DFT results

r²SCAN predicts that PtTiGe (space group P6₃/mmc) has a volume of 15.4 Å³/atom.
vdW-DF-cx predicts that SnIrZrLi (space group F4̄3m) has a volume of 16.8 Å³/atom.